RPA@r2SCAN gives ScGe2SbSe4S (Cm) a formation energy of -0.64 eV/atom.
optB88-vdW gives Cs2Rb2OIBr (I4mm) a formation energy of -1.91 eV/atom.